{"compound": "Al-doped HfO2/SiO2 on Si(001)", "system": "mean line of the regular Si atoms inside the amorphous SiO2 on the channel's upper face in a stack", "method": "r²SCAN ΔSCF on HSE06 geometries", "remark": "one small model of the interface; includes this model's interface dipole", "Si 2p BE (vs. Si VBM, calibrated to one measured line) [eV]": 102.87}
{"compound": "SiO₂ on the polar planes of SiC (4H polytype, model 3)", "system": "mean line of the regular Si atoms inside the amorphous SiO2 in a stack", "method": "PBEsol ΔSCF on HSE06 geometries", "remark": "one small model of the interface; includes this model's interface dipole", "binding-energy separation between the Si 2p core level and the 4H-SiC VBM (calibrated with one measured line) [eV]": 102.54}